First-principles data

Calculations on TaMoN [P4/nmm] with TASK (remark: not checked against measurements; the lattice has imaginary phonons at 295 K in one or more functionals) yield a ρ₀λ product along a (constant mean free path approximation) of 9.27 ×10⁻¹⁶ Ω m², a (ρ₀λ)_c, constant mean free path of 83.5 ×10⁻¹⁶ Ω m² and a directionally averaged resistivity–mean free path product, constant-λ approximation of 13.2 ×10⁻¹⁶ Ω m². Calculations on polar Pca2₁ HfO$_2$ containing Sb on 18.8% of cation sites together with compensating O-site vacancies on 4.69% of O sites (no applied stress, one SQS realization with cell contents Hf$_{26}$Sb$_6$O$_{61}$) with HSE06 (remark: not checked against measurements) yield a bulk modulus (Voigt–Reuss–Hill average) of 146 GPa and a G$_{VRH}$ of 80 GPa. With rev-vdW-DF2//r2SCAN+rVV10, we obtain for the reaction Hf(C2H5)3* + F* + Zn(C2H5)2(g) → Hf(C2H5)4* + ZnF(C2H5)(g) at a top Hf atom (originally bonded to 6 F) on (100) surface of HfF$_4$ (periodic surface cell, 1.52 nm² in area) (remark: not checked against measurements) an energy of reaction for ligand uptake of 2.57 eV. With PBEsol ΔSCF on r2SCAN+rVV10 geometries, we obtain for a C atom (bonded to 3 H and N; C-N 1.48 Å) of intact adsorbed (3-dimethylaminopropyl)dimethylindium on bare a-InGaZnO$_4$ (at a coverage of 0.86/nm²) (remark: its lab check passed, but had no case like this; one small patch, and a learned potential made the glass; partly dissociated, with a bond stretched by over 18%; at best metastable, as a reacted form is lower) a binding energy E$_b$ of the carbon 1s level with respect to the vacuum level of the surface without adsorbates (calibrated to one measured line) of 292.32 eV. Calculations on Ru$_2$Si [Pnma] with RPBE//rev-vdW-DF2 yield an enthalpy of formation at 298 K (harmonic approximation) of -0.378 eV per atom. With HSE06, we obtain for LuPdGa$_2$ [Cmcm] (r2SCAN cell and atomic positions, with b > c > a) a G/A (ballistic) across (111) of 0.514 ×10¹⁵ S/m². With HSE06 on r2SCAN geometries, we obtain for an O atom (bonded to 2 In, 1 Ga and 1 Zn at 1.95 to 2.34 Å) in amorphous In-Ga-Zn-O (In:Ga:Zn = 5:1:3) (defect-free, melt-quenched sample 4) (remark: such values missed their lab check; a learned potential made the glass) a ¹⁷O quadrupolar coupling constant C_Q of -2.07 MHz. With PBEsol ΔSCF on r2SCAN geometries, we obtain for a substitutional tin dopant adjacent to sodium in an interstitial position in c-Si (charge +1, atom: Si with 3 Si at 2.31 to 2.42 Å, 1 Na at 2.54 Å and 1 Sn at 2.62 Å, 2.5 Å from the defect) (remark: such values missed their lab check; one k-point can split like atoms by about 0.3 eV; the frozen core may make Si's shifts 10 to 20% too large) a Si 2p binding energy shift with respect to the pristine bulk of 0.32 eV.